HSE predicts that Er$_{2}$SrTe$_{4}$ [P2/m] (remark: 4f levels left out) has a calculated bandgap of 1.3 eV.
r²SCAN predicts that the (001) surface of KTiRu2O6 [Cmcm] has a γ$_{surf}$ of 0.3 J m-2.